C2H6N4Se2 (space group P21/c, no. 14) by HSE06+D3 (remark: without LO-TO splitting) => highest-frequency Γ mode without LO–TO splitting 3453 cm^-1
GaCuSr (space group P63/mmc, no. 194) by WC => electronic density of states near the Fermi level (within about 0.2 eV) 0.783 states/eV per atom
Zr6FeCd5 (space group Immm), at 6 GPa by OFR2 => electronic density of states near the Fermi level (within about 0.4 eV) 0.727 states/eV per atom
CoOs2Ge (space group F-43m, no. 216) by PBEsol+SOC => electronic density of states near the Fermi level (within about 0.2 eV) 1.215 states/eV per atom, highest spin moment of any atom 1.273 μB, maximum absolute site-resolved orbital moment m_orb 0.019 μB
Al3PdRh2Hf3 (space group P-62m, no. 189), -3% (0001) biaxial strain by DFT (PBEsol) (remark: doubtful) => E(ε) − E(0) 14.53 meV per atom
Ni2PtRh2Cu3 (space group Cm, no. 8) by PET-OMat-S (machine-learned potential) (remark: without LO-TO splitting) => highest-frequency Γ mode without LO–TO splitting 258 cm^-1
CoAu3C6N6 (space group P-31m) by PBEsol+U (remark: doubtful) => average electron effective mass 1.60 m0
AlNi4U (space group F-43m, no. 216), +2% (001) biaxial strain by LDA+SOC => mean atomic volume 12.9 A^3/atom
Hf2Ru2C3 (space group C2/m, no. 12) by r2SCAN meta-GGA => calculated density 11.37 g/cc, mean NN distance 2.109 angstrom, lattice constant a 10.62 angstrom, b lattice parameter 3.231 angstrom, lattice constant c 5.340 angstrom, lattice angle β of the conventional cell 108.3 degrees
Ag3CoSr4 (space group R-3m, no. 166) by r2SCAN meta-GGA (remark: not the ground state) => net magnetic moment μ 0.19 Bohr magnetons per atom
KH2PO3S (space group Cm, no. 8), +1% (001) biaxial strain by LAK => average electron effective mass 0.44 m0
SnCdTe2 (space group P4/mmm, no. 123), same cell size and shape as PbSnTe2 by GAM => elastic tensor component C13 11.77 GPa, elastic tensor component C33 32.95 GPa, elastic tensor component C44 14.17 GPa, Poisson's ratio (Voigt–Reuss–Hill average) 0.229, polycrystalline longitudinal elastic wave velocity v_l 2.573 km s⁻¹, transverse elastic wave velocity in the polycrystal 1.526 km s⁻¹
PtMn2Cr (space group Fm-3m, no. 225) by LDA (VWN) (remark: doubtful) => electronic density of states near the Fermi level (within about 0.2 eV) 1.104 states/eV per atom, Fermi-surface average of v_F 2.989 10⁵ m/s, electron spin polarization in an energy window around E_F -14.94 %, highest spin moment of any atom 3.531 μB
lead zirconate (space group Pbam, no. 55) by r²SCAN+rVV10 => average electron effective mass 0.38 m0
iridium monosilicide (space group Pmmn, no. 59), same cell size and shape as NiSi by r2SCAN meta-GGA => electronic density of states near the Fermi level (within about 0.2 eV) 0.680 states/eV per atom, Fermi-surface average of v_F 3.769 10⁵ m/s
Ge2S3H2 (space group R-3, no. 148), -0.75% (0001) biaxial strain by rev-vdW-DF2 => average electron effective mass 0.70 m0
ScBaGeF (space group P4/nmm, no. 129) by DFT (PBEsol) => bulk modulus K 43 GPa
Fe2CuAuO4 (space group P-6m2, no. 187), +2.4% (0001) biaxial strain by HSE06 hybrid DFT => net magnetic moment μ 1.25 Bohr magnetons per atom
CH6N4O4 (space group P21/c) by r²SCAN+D3(BJ) (remark: doubtful) => average electron effective mass 5.70 m0
IrFeMoGe (space group F-43m, no. 216) by OFR2 (remark: not the ground state) => mean atomic volume 13.7 A^3/atom
TiTaO4 (space group I-4m2), +1.6% biaxial strain in the (001) plane by r2SCAN meta-GGA => mean atomic volume 12.7 A^3/atom
AuSc2Mg2 (space group I4/mmm, no. 139) by DFT (PBEsol) => mean atomic volume 21.2 A^3/atom
Ti3Ir2PdZnIn2 (space group Amm2), on the lattice of Zr3Ir2PdZnIn2 by DFT-LDA => electronic density of states near the Fermi level (within about 0.2 eV) 0.758 states/eV per atom
Sr2CaGa2As4 (space group C2/m), -3.6% biaxial strain in the (001) plane, other dimensions held by r2SCAN meta-GGA => mean NN distance 2.635 angstrom, shortest Ca nearest-neighbour distance 2.908 angstrom, longest Ca bond length in the first coordination shell 3.243 angstrom